Computed values

Within scalar-relativistic r²SCAN, a single gas-phase pair of neutral Na and Ag atoms (lowest electronic state identified) is found to have an energy separation of the two lowest-lying electronic configurations found at an internuclear distance of 0.2 Å of 0.95 eV, an energy separation of the two lowest-lying electronic configurations found at an internuclear distance of 0.25 Å of 0.83 eV, an energy separation of the two lowest-lying electronic configurations found at an internuclear distance of 0.3 Å of 0.76 eV, an energy separation of the two lowest-lying electronic configurations found at an internuclear distance of 0.35 Å of 0.81 eV, an energy separation of the two lowest-lying electronic configurations found at an internuclear distance of 0.4 Å of 0.03 eV and an energy separation of the two lowest-lying electronic configurations found at an internuclear distance of 0.45 Å of 0.31 eV. Within scalar-relativistic r²SCAN, a single gas-phase pair of neutral B and Br atoms (lowest electronic state identified) is found to have an energy separation of the two lowest-lying electronic configurations found at an internuclear distance of 0.4 Å of 0.36 eV, an energy separation of the two lowest-lying electronic configurations found at an internuclear distance of 0.45 Å of 0.34 eV, an energy separation of the two lowest-lying electronic configurations found at an internuclear distance of 0.5 Å of 0.24 eV, an energy separation of the two lowest-lying electronic configurations found at an internuclear distance of 0.6 Å of 0.29 eV, an energy separation of the two lowest-lying electronic configurations found at an internuclear distance of 0.7 Å of 0.27 eV and an energy separation of the two lowest-lying electronic configurations found at an internuclear distance of 0.8 Å of 0.61 eV. an isolated pair of neutral Ti and Ga atoms (lowest electronic state found) was studied in scalar-relativistic r²SCAN, where its energy separation of the two lowest-lying electronic configurations found at an internuclear distance of 0.6 Å equals 0.18 eV, its energy separation of the two lowest-lying electronic configurations found at an internuclear distance of 0.7 Å equals 0.78 eV, its energy separation of the two lowest-lying electronic configurations found at an internuclear distance of 0.8 Å equals 0.51 eV, its energy separation of the two lowest-lying electronic configurations found at an internuclear distance of 0.9 Å equals 0.27 eV, its energy separation of the two lowest-lying electronic configurations found at an internuclear distance of 1 Å equals 0.50 eV and its energy separation of the two lowest-lying electronic configurations found at an internuclear distance of 1.1 Å equals 0.07 eV. Within scalar-relativistic r²SCAN, a single gas-phase pair of neutral Mg and Mn atoms (lowest electronic state identified) is found to have an energy separation of the two lowest-lying electronic configurations found at an internuclear distance of 0.9 Å of 0.19 eV, an energy separation of the two lowest-lying electronic configurations found at an internuclear distance of 1 Å of 0.02 eV, an energy separation of the two lowest-lying electronic configurations found at an internuclear distance of 1.1 Å of 0.04 eV, an energy separation of the two lowest-lying electronic configurations found at an internuclear distance of 1.2 Å of 0.43 eV, an energy separation of the two lowest-lying electronic configurations found at an internuclear distance of 1.3 Å of 0.92 eV and an energy separation of the two lowest-lying electronic configurations found at an internuclear distance of 1.4 Å of 0.82 eV. Within scalar-relativistic r²SCAN, a single gas-phase pair of neutral Kr and I atoms (lowest electronic state identified) is found to have an energy separation of the two lowest-lying electronic configurations found at an internuclear distance of 1.2 Å of 0.06 eV, an energy separation of the two lowest-lying electronic configurations found at an internuclear distance of 1.3 Å of 0.46 eV, an energy separation of the two lowest-lying electronic configurations found at an internuclear distance of 1.4 Å of 0.91 eV, an energy separation of the two lowest-lying electronic configurations found at an internuclear distance of 2.8 Å of 0.93 eV, an energy separation of the two lowest-lying electronic configurations found at an internuclear distance of 3 Å of 0.58 eV and an energy separation of the two lowest-lying electronic configurations found at an internuclear distance of 3.25 Å of 0.31 eV. a single gas-phase pair of neutral Li and Cs atoms (lowest electronic state identified) was studied in scalar-relativistic r²SCAN, where its energy separation of the two lowest-lying electronic configurations found at an internuclear distance of 0.45 Å equals 0.39 eV, its energy separation of the two lowest-lying electronic configurations found at an internuclear distance of 0.5 Å equals 0.09 eV, its energy separation of the two lowest-lying electronic configurations found at an internuclear distance of 0.6 Å equals 0.07 eV, its energy separation of the two lowest-lying electronic configurations found at an internuclear distance of 0.7 Å equals 0.51 eV, its energy separation of the two lowest-lying electronic configurations found at an internuclear distance of 0.8 Å equals 0.53 eV and its energy separation of the two lowest-lying electronic configurations found at an internuclear distance of 0.9 Å equals 0.42 eV. a single gas-phase pair of neutral Co and W atoms (lowest electronic state identified) was studied in scalar-relativistic r²SCAN, where its energy separation of the two lowest-lying electronic configurations found at an internuclear distance of 0.9 Å equals 0.31 eV, its energy separation of the two lowest-lying electronic configurations found at an internuclear distance of 1 Å equals 0.11 eV, its energy separation of the two lowest-lying electronic configurations found at an internuclear distance of 1.1 Å equals 0.11 eV, its energy separation of the two lowest-lying electronic configurations found at an internuclear distance of 1.2 Å equals 0.15 eV, its energy separation of the two lowest-lying electronic configurations found at an internuclear distance of 1.3 Å equals 0.36 eV and its energy separation of the two lowest-lying electronic configurations found at an internuclear distance of 1.4 Å equals 0.55 eV. a single gas-phase pair of neutral Kr and Rb atoms (lowest electronic state identified) was studied in scalar-relativistic r²SCAN, where its energy separation of the two lowest-lying electronic configurations found at an internuclear distance of 0.35 Å equals 0.97 eV, its energy separation of the two lowest-lying electronic configurations found at an internuclear distance of 0.45 Å equals 0.80 eV, its energy separation of the two lowest-lying electronic configurations found at an internuclear distance of 0.5 Å equals 0.45 eV, its energy separation of the two lowest-lying electronic configurations found at an internuclear distance of 0.9 Å equals 0.33 eV, its energy separation of the two lowest-lying electronic configurations found at an internuclear distance of 1 Å equals 0.56 eV and its energy separation of the two lowest-lying electronic configurations found at an internuclear distance of 1.2 Å equals 0.45 eV. Within scalar-relativistic r²SCAN, a single gas-phase pair of neutral Br and Y atoms (lowest electronic state identified) is found to have an energy separation of the two lowest-lying electronic configurations found at an internuclear distance of 0.4 Å of 0.89 eV, an energy separation of the two lowest-lying electronic configurations found at an internuclear distance of 0.45 Å of 0.85 eV, an energy separation of the two lowest-lying electronic configurations found at an internuclear distance of 0.9 Å of 0.80 eV, an energy separation of the two lowest-lying electronic configurations found at an internuclear distance of 1 Å of 0.17 eV, an energy separation of the two lowest-lying electronic configurations found at an internuclear distance of 1.1 Å of 0.44 eV and an energy separation of the two lowest-lying electronic configurations found at an internuclear distance of 1.2 Å of 0.16 eV. Within scalar-relativistic r²SCAN, a single gas-phase pair of neutral I and W atoms (lowest electronic state identified) is found to have an energy separation of the two lowest-lying electronic configurations found at an internuclear distance of 1.2 Å of 0.90 eV, an energy separation of the two lowest-lying electronic configurations found at an internuclear distance of 1.3 Å of 0.42 eV, an energy separation of the two lowest-lying electronic configurations found at an internuclear distance of 1.4 Å of 0.19 eV, an energy separation of the two lowest-lying electronic configurations found at an internuclear distance of 1.5 Å of 0.31 eV, an energy separation of the two lowest-lying electronic configurations found at an internuclear distance of 1.6 Å of 0.08 eV and an energy separation of the two lowest-lying electronic configurations found at an internuclear distance of 1.8 Å of 0.04 eV. an isolated pair of neutral P and Co atoms (lowest electronic state found) was studied in scalar-relativistic r²SCAN, where its energy separation of the two lowest-lying electronic configurations found at an internuclear distance of 1.2 Å equals 0.08 eV, its energy separation of the two lowest-lying electronic configurations found at an internuclear distance of 1.3 Å equals 0.31 eV, its energy separation of the two lowest-lying electronic configurations found at an internuclear distance of 1.4 Å equals 0.31 eV, its energy separation of the two lowest-lying electronic configurations found at an internuclear distance of 1.5 Å equals 0.12 eV, its energy separation of the two lowest-lying electronic configurations found at an internuclear distance of 1.6 Å equals 0.01 eV and its energy separation of the two lowest-lying electronic configurations found at an internuclear distance of 1.8 Å equals 0.02 eV. Within scalar-relativistic r²SCAN, a single gas-phase pair of neutral Ge and In atoms (lowest electronic state identified) is found to have an energy separation of the two lowest-lying electronic configurations found at an internuclear distance of 2.2 Å of 0.55 eV and an energy separation of the two lowest-lying electronic configurations found at an internuclear distance of 2.4 Å of 0.94 eV. a single gas-phase pair of neutral Sc and Xe atoms (lowest electronic state identified) was studied in scalar-relativistic r²SCAN, where its energy separation of the two lowest-lying electronic configurations found at an internuclear distance of 3.5 Å equals 0.08 eV and its energy separation of the two lowest-lying electronic configurations found at an internuclear distance of 3.75 Å equals 0.05 eV. Within scalar-relativistic r²SCAN, a single gas-phase pair of neutral Be and W atoms (lowest electronic state identified) is found to have an energy separation of the two lowest-lying electronic configurations found at an internuclear distance of 0.15 Å of 0.85 eV, an energy separation of the two lowest-lying electronic configurations found at an internuclear distance of 0.2 Å of 0.41 eV, an energy separation of the two lowest-lying electronic configurations found at an internuclear distance of 0.25 Å of 0.04 eV, an energy separation of the two lowest-lying electronic configurations found at an internuclear distance of 0.3 Å of 0.64 eV, an energy separation of the two lowest-lying electronic configurations found at an internuclear distance of 0.35 Å of 0.98 eV and an energy separation of the two lowest-lying electronic configurations found at an internuclear distance of 0.4 Å of 0.87 eV. Within scalar-relativistic r²SCAN, a single gas-phase pair of neutral Br and Rh atoms (lowest electronic state identified) is found to have an energy separation of the two lowest-lying electronic configurations found at an internuclear distance of 1.6 Å of 0.80 eV, an energy separation of the two lowest-lying electronic configurations found at an internuclear distance of 1.8 Å of 0.35 eV, an energy separation of the two lowest-lying electronic configurations found at an internuclear distance of 2 Å of 0.02 eV and an energy separation of the two lowest-lying electronic configurations found at an internuclear distance of 2.2 Å of 0.08 eV. Within scalar-relativistic r²SCAN, a single gas-phase pair of neutral S and Mn atoms (lowest electronic state identified) is found to have an energy separation of the two lowest-lying electronic configurations found at an internuclear distance of 1.2 Å of 0.37 eV, an energy separation of the two lowest-lying electronic configurations found at an internuclear distance of 1.3 Å of 0.34 eV, an energy separation of the two lowest-lying electronic configurations found at an internuclear distance of 1.4 Å of 0.46 eV, an energy separation of the two lowest-lying electronic configurations found at an internuclear distance of 1.5 Å of 0.68 eV and an energy separation of the two lowest-lying electronic configurations found at an internuclear distance of 1.6 Å of 0.93 eV. a single gas-phase pair of neutral O and Re atoms (lowest electronic state identified) was studied in scalar-relativistic r²SCAN, where its energy separation of the two lowest-lying electronic configurations found at an internuclear distance of 0.2 Å equals 0.64 eV, its energy separation of the two lowest-lying electronic configurations found at an internuclear distance of 0.25 Å equals 0.55 eV, its energy separation of the two lowest-lying electronic configurations found at an internuclear distance of 0.35 Å equals 0.86 eV, its energy separation of the two lowest-lying electronic configurations found at an internuclear distance of 0.4 Å equals 0.51 eV, its energy separation of the two lowest-lying electronic configurations found at an internuclear distance of 0.45 Å equals 0.35 eV and its energy separation of the two lowest-lying electronic configurations found at an internuclear distance of 0.5 Å equals 0.12 eV. an isolated pair of neutral Li and Si atoms (lowest electronic state found) was studied in scalar-relativistic r²SCAN, where its energy separation of the two lowest-lying electronic configurations found at an internuclear distance of 0.35 Å equals 0.53 eV, its energy separation of the two lowest-lying electronic configurations found at an internuclear distance of 0.4 Å equals 0.10 eV, its energy separation of the two lowest-lying electronic configurations found at an internuclear distance of 0.45 Å equals 0.20 eV, its energy separation of the two lowest-lying electronic configurations found at an internuclear distance of 0.5 Å equals 0.42 eV, its energy separation of the two lowest-lying electronic configurations found at an internuclear distance of 0.6 Å equals 0.88 eV and its energy separation of the two lowest-lying electronic configurations found at an internuclear distance of 1.2 Å equals 0.88 eV. a single gas-phase pair of neutral C and As atoms (lowest electronic state identified) was studied in scalar-relativistic r²SCAN, where its energy separation of the two lowest-lying electronic configurations found at an internuclear distance of 0.45 Å equals 0.73 eV, its energy separation of the two lowest-lying electronic configurations found at an internuclear distance of 0.5 Å equals 0.53 eV, its energy separation of the two lowest-lying electronic configurations found at an internuclear distance of 0.6 Å equals 0.19 eV and its energy separation of the two lowest-lying electronic configurations found at an internuclear distance of 0.7 Å equals 0.35 eV. a single gas-phase pair of neutral Cs and Ir atoms (lowest electronic state identified) was studied in scalar-relativistic r²SCAN, where its energy separation of the two lowest-lying electronic configurations found at an internuclear distance of 0.45 Å equals 0.67 eV, its energy separation of the two lowest-lying electronic configurations found at an internuclear distance of 0.5 Å equals 0.03 eV, its energy separation of the two lowest-lying electronic configurations found at an internuclear distance of 0.6 Å equals 0.94 eV, its energy separation of the two lowest-lying electronic configurations found at an internuclear distance of 0.7 Å equals 0.93 eV, its energy separation of the two lowest-lying electronic configurations found at an internuclear distance of 0.8 Å equals 0.01 eV and its energy separation of the two lowest-lying electronic configurations found at an internuclear distance of 0.9 Å equals 0.67 eV. Within scalar-relativistic r²SCAN, an isolated pair of neutral K and La atoms (lowest electronic state found) is found to have an energy separation of the two lowest-lying electronic configurations found at an internuclear distance of 2 Å of 0.14 eV, an energy separation of the two lowest-lying electronic configurations found at an internuclear distance of 2.2 Å of 0.12 eV, an energy separation of the two lowest-lying electronic configurations found at an internuclear distance of 2.4 Å of 0.07 eV, an energy separation of the two lowest-lying electronic configurations found at an internuclear distance of 2.6 Å of 0.07 eV, an energy separation of the two lowest-lying electronic configurations found at an internuclear distance of 2.8 Å of 0.11 eV and an energy separation of the two lowest-lying electronic configurations found at an internuclear distance of 3 Å of 0.17 eV. Within scalar-relativistic r²SCAN, a single gas-phase pair of neutral V and W atoms (lowest electronic state identified) is found to have an energy separation of the two lowest-lying electronic configurations found at an internuclear distance of 0.3 Å of 0.85 eV, an energy separation of the two lowest-lying electronic configurations found at an internuclear distance of 0.35 Å of 0.62 eV, an energy separation of the two lowest-lying electronic configurations found at an internuclear distance of 0.4 Å of 0.38 eV, an energy separation of the two lowest-lying electronic configurations found at an internuclear distance of 0.45 Å of 0.20 eV, an energy separation of the two lowest-lying electronic configurations found at an internuclear distance of 0.5 Å of 0.27 eV and an energy separation of the two lowest-lying electronic configurations found at an internuclear distance of 0.6 Å of 0.16 eV. Within scalar-relativistic r²SCAN, a single gas-phase pair of neutral C and Hf atoms (lowest electronic state identified) is found to have an energy separation of the two lowest-lying electronic configurations found at an internuclear distance of 0.5 Å of 0.66 eV, an energy separation of the two lowest-lying electronic configurations found at an internuclear distance of 0.6 Å of 0.12 eV, an energy separation of the two lowest-lying electronic configurations found at an internuclear distance of 0.7 Å of 0.47 eV, an energy separation of the two lowest-lying electronic configurations found at an internuclear distance of 0.8 Å of 0.92 eV, an energy separation of the two lowest-lying electronic configurations found at an internuclear distance of 0.9 Å of 0.74 eV and an energy separation of the two lowest-lying electronic configurations found at an internuclear distance of 1 Å of 0.18 eV. a single gas-phase pair of neutral Cl and Pt atoms (lowest electronic state identified) was studied in scalar-relativistic r²SCAN, where its energy separation of the two lowest-lying electronic configurations found at an internuclear distance of 1 Å equals 0.66 eV, its energy separation of the two lowest-lying electronic configurations found at an internuclear distance of 1.8 Å equals 0.85 eV and its energy separation of the two lowest-lying electronic configurations found at an internuclear distance of 2 Å equals 0.37 eV.